First-principles data

According to r²SCAN, Mg5Ag4In4 (I4/m) has a plasma energy of 6.02 eV, an RMS Fermi velocity of 9.73 ×10⁵ m/s, a ρ·λ of 13.9 ×10⁻¹⁶ Ω m², a minimum plasma energy ħω_p of 5.57 eV, a ħω_p (max) of 6.84 eV and a ρλ product along the best axis of 11.3 ×10⁻¹⁶ Ω m².